| Formula | Space group | Case | Functional | Remark | Result |
|---|---|---|---|---|---|
| PtMo₁₇S₃₆ | #38 | - | HSE06+D3 | - | calculated E_gap 0.61 eV |
| Ni2Pd5O12 | P2/m | - | r2SCANh | - | calculated E_gap 1.30 eV |
| beryllium silicon nitride (BeSiN₂) | #92 | - | HSE06 | - | calculated minimum direct band gap 6.62 eV |
| Cs2InGaF6 | Fm-3m | - | r2SCAN+rVV10 | - | shear modulus G 16 GPa; modulus of elasticity 44 GPa |
| TiW₂MnFe₅Al₃ | #119 | (316) surface, no spin | r²SCAN | may be polar | E_surf 3.69 J/m^2 |
| Pr₃Al₃V₂O₁₂ | #230 | - | HSE06 | - | mean atomic volume 12.2 Å^3/atom |
| Ag₆Mn₅AuF₃₆ | #2 | - | r2SCAN+U | - | bulk modulus B0 31 GPa |
| TiVAl₂ | #139 | - | GGA-PBEsol | - | bulk modulus B0 136 GPa |
| BaGe(BO₃)₂ | #167 | - | r2SCAN+rVV10 | - | net spin moment 0.00 μB per atom |
| SbSeS₅ | #1 | - | HSE06 | - | calculated E_gap 2.38 eV |
| Ag47BiS24 | Amm2 | - | a learned potential, harmonic, on a structure that the potential relaxed and DFT didn't | - | lowest zone-center optical phonon frequency (MLIP, imaginary shown as negative) 13 cm^-1; highest Γ-point phonon frequency without LO-TO splitting (machine-learning potential) 347 cm^-1; lowest cell-doubling zone-boundary phonon frequency (MLIP, imaginary modes shown as negative) -21 cm^-1; wavenumber of the largest imaginary mode from a machine-learned force field (written as negative, 0 if absent) -21 cm^-1; MLIP maximum phonon frequency 352 cm^-1 |
| Gd₁₅TiO₂₄ | #5 | - | r2SCANh | - | electronic band gap (r2SCANh hybrid meta-GGA) 1.83 eV; Eg,dir − Eg (r2SCANh) 0.18 eV |
| CuGaSi₂P₄ | #121 | - | DD-r2SCANH with spin-orbit coupling | - | calculated E_gap 1.12 eV |
| SrIrSb | #62 | - | r2SCAN+rVV10 | - | net spin moment 0.00 μB per atom |
| Ir₂Sb₂TeS | #4 | - | r2SCAN+rVV10 | - | E_form -0.30 eV atom⁻¹ |
| ThAg₃₅ | #187 | (10-11) surface | r²SCAN | - | E_surf 0.98 J/m^2 |
| BaSc2Ta2N5 | R-3m | - | r2SCAN+rVV10 | - | mean atomic volume 12.1 Å^3/atom |
| SrB₂O₃F₂ | #14 | - | r²SCAN | - | mass per unit volume 4.10 g/cm3; cohesive energy 6.25 eV atom⁻¹ |
| Mg₃Si₂Se₆ | #163 | (10-11) surface | r2SCAN+rVV10 | - | E_surf 0.75 J/m^2 |
| BaLa₂O₄ | #166 | element: O, temperature: 1200, vacancies: 2 | PET-MAD corrected by r2SCAN+U, by classical dynamics | - | log₁₀ of the oxygen self-diffusion coefficient (or its upper limit) from molecular dynamics with a DFT-corrected interatomic potential at 1200 K with 2% of O sites vacant -7.19 cm²/s; log O-ion conductivity (or upper bound) at 1200 K with 2% O vacancies -1.70 log₁₀ of S/cm; Arrhenius barrier E_act for O diffusion at a vacancy fraction of 2% on O sites, by MD with a DFT-corrected force field 0.98 eV |
| TiHg | #129 | - | r²SCAN | - | largest atomic magnetic moment 0.65 μ_B; magnetisation μ0M 0.00 T; abs(P(EF)) 0.00 %; energy gain of the FM state over the most stable alternative spin configuration -10 meV per magnetic atom |
| Sr3SiO5 | P4/ncc | - | an estimate of Ce³⁺'s light (r2SCAN+U ΔSCF and a learned potential's force constants, scaled to measurement) | - | estimated Ce³⁺ 5d–4f photoluminescence (PL) energy 2.58 eV |
| aluminium phosphide (AlP) | #61 | (100) surface, against: water | band alignment (HSE06, as a correction to r2SCAN+rVV10) | - | HER driving force of conduction-band electrons at pH 7 from HSE06 0.69 eV; HSE06 driving force for water oxidation at pH 7 0.82 eV; lower of the HSE06 driving forces for hydrogen and oxygen evolution at pH 7 0.69 eV |
| Mg₅O₄Te | #113 | - | r²SCAN | - | shear modulus G 22 GPa; modulus of elasticity 52 GPa |